First-principles data

## intermetallic Ba₂Mg₆Al₃ (space group No. 189)
DFT-r2SCAN results
occupation n_5p per Ba atom: 6.0
occupied Ba 5p band center relative to the Fermi level: -13.64 eV
occupation n_3p per Al atom: 3.5
occupied Al 3p band center relative to the Fermi level: -1.29 eV

## ordered Mn₂In₂Se₂.₅S₂.₅ (space group No. 8)
r²SCAN+rVV10 results
occupation n_3d per Mn atom: 5.3
VBM-referenced center of mass of the occupied Mn 3d partial DOS: -3.00 eV
occupation n_5s per In atom: 1.0
VBM-referenced center of mass of the occupied In 5s partial DOS: -7.25 eV
occupation n_5p per In atom: 1.6
occupation n_4p per Se atom: 4.6

## intermetallic Mg₅Pd₆Ga (space group No. 71)
DFT-r2SCAN results
occupation n_4d per Pd atom: 9.6
occupied Pd 4d band center relative to the Fermi level: -3.33 eV
occupation n_4s per Ga atom: 1.3
occupied Ga 4s band center relative to the Fermi level: -7.11 eV
occupation n_4p per Ga atom: 2.7
occupied Ga 4p band center relative to the Fermi level: -3.42 eV

## BaRu2Ga2C (space group P4/mmm)
DFT-r2SCAN results
occupation n_4p per Ga atom: 2.2
occupied Ga 4p band center relative to the Fermi level: -2.84 eV
occupation n_2p per C atom: 3.1
occupied C 2p band center relative to the Fermi level: -4.61 eV

## intermetallic La₃Rh₂Ga₉ (space group No. 71)
DFT-r2SCAN results
occupation n_4s per Ga atom: 1.0
occupied Ga 4s band center relative to the Fermi level: -6.80 eV
occupation n_4p per Ga atom: 2.0
occupied Ga 4p band center relative to the Fermi level: -3.16 eV

## lanthanum zinc nitride (La₅Zn₂N₂) (space group No. 46)
r²SCAN+rVV10 results
occupation n_2p per N atom: 3.9
occupied N 2p band center relative to the Fermi level: -2.83 eV

## MoNiIr2 (space group I4/mmm)
DFT-r2SCAN results
occupation n_4d per Mo atom: 5.2
occupied Mo 4d band center relative to the Fermi level: -3.50 eV
occupation n_3d per Ni atom: 8.8
occupied Ni 3d band center relative to the Fermi level: -1.95 eV
occupation n_5d per Ir atom: 7.9
occupied Ir 5d band center relative to the Fermi level: -3.60 eV

## intermetallic La₂Cu₅Au₅ (space group No. 47)
DFT-r2SCAN results
occupation n_5d per La atom: 2.2
occupied La 5d band center relative to the Fermi level: -3.16 eV
occupation n_4f per La atom: 0.2
occupied La 4f band center relative to the Fermi level: -2.90 eV
occupation n_3d per Cu atom: 9.8
occupied Cu 3d band center relative to the Fermi level: -2.77 eV